ZrF4 (β polymorph), (-111) surface, reaction Zr* + 4 F* + 3 C2H6(g) → Zr vacancy + ZrF(C2H5)3(g) + 3 HF(g) at a top Zr atom (originally bonded to 6 F), in-plane supercell area: 1.80 nm2 / RPBE//r2SCAN+rVV10 (remark: r2SCAN+rVV10 missed its lab check on which materials etch) / energy of the overall reaction per atom removed: 8.20 eV